Ti2V3C5 (C2/m, #12) | r²SCAN | magnetic moment 0.00 μB per atom
PtSe (P4_2/mmc, #131), temperature: 300 | r²SCAN | lattice thermal conductivity along c at 300 K by the Boltzmann equation in r2SCAN 34.42 W/(m K)